Calculated properties

At the PBE+D3(BJ) level, WMo2NbSe8 (space group P-6m2) shows a calculated Eg of 0.00 eV. According to r2SCAN, orthorhombic Ga2Ag2TaSc (space group Pmc21) has an average volume per atom of 17.3 A^3/atom.